Ta in Im-3m, under uniaxial tension along [221], all other stress components relaxed / r2SCAN / d(Ta–Ta) (most elongated Ta–Ta bond, tensile strain ε = 0%): 2.860 Å / d(Ta–Ta) (most elongated Ta–Ta bond, tensile strain ε = 1%): 2.885 Å / d(Ta–Ta) (most elongated Ta–Ta bond, tensile strain ε = 2.5%): 2.923 Å / d(Ta–Ta) (most elongated Ta–Ta bond, tensile strain ε = 5%): 2.985 Å / d(Ta–Ta) (most elongated Ta–Ta bond, tensile strain ε = 7.5%): 3.047 Å / d(Ta–Ta) (most elongated Ta–Ta bond, tensile strain ε = 10%): 3.110 Å